Computed values

## ZrFe2Si2 in #139
r²SCAN results
shear modulus of elasticity: 82 GPa
Young's modulus: 210 GPa

## CsTbS2 in #194
r2SCAN, without spin-orbit coupling, over all directions results
electron effective mass: 0.51 m_e

## CsCl-type LiPd in #221
r²SCAN results
shear modulus of elasticity: 32.2 GPa
Young's modulus: 85.4 GPa

## Zn2SiS4 in #121, (101) face
r2SCAN+rVV10 results
VBM depth below vacuum: 6.54 eV

## BaMg2Si2O7 in Cmcm
HSE results
calculated direct gap E_g^dir: 6.25 eV
calculated band gap with SOC: 6.06 eV

## LiBeAs in P4/nmm
r²SCAN results
hydrogenic donor ionization energy E_D: 30.1 meV
effective donor Bohr radius a_D: 15.2 Å
static relative permittivity ε_r screening a point charge: 15.0

## SnTa2O6 in C2/c
DD-r2SCANH with spin-orbit coupling results
offset of the lowest direct gap above the band gap computed with DD-r²SCANH: 0.02 eV

## GdBiTe3 in #166
r2SCAN+rVV10 results
maximum magnetic moment on an individual atom: 7.04 Bohr magnetons
μ_0M_s: 0.00 T
energy of the lowest non-ferromagnetic order relative to the ferromagnetic state: -2 meV per magnetic atom